First-principles data

[SevenNet-0 (machine-learned potential)] HLiTe (space group Pmc21, #26): volume per atom = 22 Å³ per atom
[GW (G0W0@PBE)] cubic BaZrO3 (space group Pm-3m), started as P4mm: calculated band gap Eg = 4.5 eV [measured: band gap 5.33 eV (cubic perovskite)]
[PBEsol] ordered LaIn0.5Ga0.5O3 (space group R3, #146): volume per atom = 14 Å³ per atom
[PBE] INSr2 (space group R-3m, #166): calculated smallest direct gap = 1.933 eV